First-principles data

r²SCAN run on tetragonal Y2PdCu3Ge4 (space group P-4m2) finished: plasma energy = 4.75 eV, rms Fermi velocity ⟨v_F²⟩^(1/2) = 6.69 ×10⁵ m/s, ρλ = 15.6 ×10⁻¹⁶ Ω m², minimum plasma frequency = 4.20 eV, ωp,max = 5.00 eV, ρλ product along the best axis = 14.0 ×10⁻¹⁶ Ω m²